Crystal	Space group	Theory	Remark	Enthalpy of formation [eV per atom]
As2 C3 Hf8 N3	P3̄m1	rSCAN	doubtful: it includes the strain energy of another functional's geometry	-1.45
HfTi7C4N4	R3m	HSE06	-	-1.44
NbP₂ (niobium diphosphide)	C2/m	PET-OMAD-S (machine-learned potential)	-	-0.79
Fe1 H4 Rb2	I4/mmm	r²SCAN+rVV10	doubtful: it includes the strain energy of another functional's geometry	0.04
Al1 K1 Se2	C2/c	PBEsol+D3(BJ)	-	-1.15
MgHgSe2	Pmn21	mBEEF	-	-0.80
Co1 P1 Te1	P2₁/c	HSE06	doubtful: it includes the strain energy of another functional's geometry	-0.30
Hf1 In1 Sc2	P4/mmm	HSE06	doubtful: it includes the strain energy of another functional's geometry	-0.27